First-principles data

| crystal | functional | result |
|---|---|---|
| tetragonal HgCdTe2(100) [zincblende (110)]/tetragonal Ba2ZnN2(110) heterojunction, coincidence cell 3 | r2SCAN+rVV10 with HSE06 band edges | valence band offset E_v(HgCdTe2) − E_v(Ba2ZnN2) 0.154 eV; conduction band offset E_c(HgCdTe2) − E_c(Ba2ZnN2) -0.597 eV |
| tetragonal BaWO4(001)/cubic CoCr2O4(100) heterojunction | r2SCAN+rVV10 with HSE06 band edges | valence band offset E_v(BaWO4) − E_v(CoCr2O4) -1.70 eV; conduction band offset E_c(BaWO4) − E_c(CoCr2O4) 0.662 eV |